Q: What does PBEsol on HSE06 geometries give for a Si dangling bond (backed by two Si and one O) (charge 0; spin moment 1 μB; 0.8 Å into the Si from the interface; nearest its centre are Si at 0.0 Å, O at 1.6 Å and Si at 2.3 Å) in a stack of SiO2/Si(001) interface at a compressive biaxial strain of 1.5% (remark: atoms' shifts narrowly missed their lab check; one small model of the interface)?
A: The average initial-state Si 2p BE shift due to the defect for 2 atoms 3.9 Å from its center is 0.03 eV.